According to r2SCAN, CuBiO₂ in C2/m has an electrons per atom (filled shells, O 2p) of 5.1 and a band centre from the valence band top (filled shells, O 2p) of -3.77 eV.
At the r2SCAN level, Ga₃Cr in P4₂/mnm shows an energy of formation of -0.03 eV/atom.
At the r2SCAN level, Nb₃Ta₂ in Fmmm shows a states at the Fermi level per eV per atom of its element (Ta 5d) of 1.11 and a states at the Fermi level per eV per atom of its element (Nb 4d) of 1.16.
At the r2SCAN level, Ir₂RuTi in P4/mmm shows a unscreened plasma energy of free electrons of 6.90 eV, a lowest plasmon of 12.39 eV, a sunlight absorbed by an opaque piece of 33 %, a daylight through a 10 nm film of 10 %, a width of hyperbolic range of 0.00 eV and a mean interband ε2 from 800 to 2500 nm of 43.